Simulation summary

Crystal & Space group & Case & Theory & Remark & Result \\
\hline
diamond cubic Si & - & Zn(Si)–Cu(i) center, N↑ − N↓ equivalent to 2 μB at q = +1 and 1 μB at q = 0 & HSE06 & the spin is unsure & generalised configuration coordinate offset ΔQ between the +1 and 0 charge states 1.46 amu^½ Å; largest atomic displacement between the +1 and 0 charge states 0.12 Å \\
zinc-blende SiGe & #216 & C(Si)–V(Ge) center, atomically ordered alloy, net magnetization 0 μB/cell (q = 0), 1 μB/cell (q = -1) & HISS & the same atoms are lower as another defect; the spin is unsure; may be a broken-symmetry spin state & generalised configuration coordinate offset ΔQ between the 0 and -1 charge states 5.54 amu^½ Å; largest atomic displacement between the 0 and -1 charge states 0.51 Å \\